Cu2P (Fm-3m)
functional: DFT-r2SCAN
interband ε2 (0.5 eV): 23
interband ε2 (0.75 eV): 4.2
interband ε2 (1 eV): 1.6
interband ε2 (1.25 eV): 0.86
interband ε2 (1.5 eV): 0.55
interband ε2 (2 eV): 0.20

Eu2O2Te (I4/mmm)
functional: DFT-r2SCAN
interband ε2 (0.5 eV): 28
interband ε2 (0.75 eV): 8.8
interband ε2 (1 eV): 3.3
interband ε2 (1.25 eV): 1.5
interband ε2 (1.5 eV): 1.5
interband ε2 (2 eV): 0.29